{"formula": "ScVF6", "sg": "#225", "case": "neutral Sc-site vacancy, 32-atom cell", "xc": "PBEsol", "density of states within about 0.4 eV of the Fermi level [states/eV per atom]": 0.350, "spin polarisation near the Fermi level [%]": 96.51, "net spin moment of the cell [μB]": 5, "largest spin moment on one atom [μB]": 1.540}
{"formula": "Nb6PtGe", "sg": "#200", "case": "neutral Ge-site vacancy, 32-atom cell", "xc": "rMS-RPBEl", "density of states within about 0.4 eV of the Fermi level [states/eV per atom]": 1.083}
{"formula": "Ti3In", "sg": "Pm-3m", "xc": "HSE12s", "density of states within about 0.4 eV of the Fermi level [states/eV per atom]": 0.908}
{"formula": "TaIrSi", "sg": "Pnma", "case": "Al substituting for Si, 1 in 8", "xc": "r²SCAN", "density of states within about 0.4 eV of the Fermi level [states/eV per atom]": 0.334}
{"formula": "Hf4NiSi", "sg": "#124", "xc": "SG4", "density of states within about 0.4 eV of the Fermi level [states/eV per atom]": 0.945}
{"formula": "Rh3Al", "sg": "#139", "case": "Ge dopant on an Al site, 1 in 8", "xc": "r²SCAN+rVV10", "density of states within about 0.4 eV of the Fermi level [states/eV per atom]": 0.821}
{"formula": "Nb2WReSe8", "sg": "#25", "xc": "rVV10", "density of states within about 0.4 eV of the Fermi level [states/eV per atom]": 0.526, "spin polarisation near the Fermi level [%]": 1.56, "largest spin moment on one atom [μB]": 0.135}
{"formula": "La4GeBiTe2", "sg": "#10", "case": "Mo dopant on a Bi site, 1 in 4", "xc": "r²SCAN+SOC", "density of states within about 0.4 eV of the Fermi level [states/eV per atom]": 0.213}
{"formula": "HfZr3N4", "sg": "P4/mmm", "case": "F substituting for N (next to 6 Zr), 1 in 16", "xc": "HISS", "density of states within about 0.4 eV of the Fermi level [states/eV per atom]": 0.289}
{"formula": "infinite-layer SrCuO2", "sg": "#123", "xc": "LDA", "density of states within about 0.4 eV of the Fermi level [states/eV per atom]": 0.240}
{"formula": "6R-TaS2", "case": "Cu dopant on a Ta site (site 1 of 2), 1 in 8", "xc": "rVV10", "density of states within about 0.4 eV of the Fermi level [states/eV per atom]": 0.534}
{"formula": "V3C2", "sg": "#167", "xc": "PBEsol", "density of states within about 0.4 eV of the Fermi level [states/eV per atom]": 0.573}